Simulation summary

Compound  Method  Remark  Thermochemical threshold at 0 K [eV]
gas-phase dissociative ionization e⁻ + WEtCl5 → WCl5 + C2H5⁺ + 2 e⁻  r2SCAN-D4//ωB97X-D3(BJ)  not checked against measurements  9.21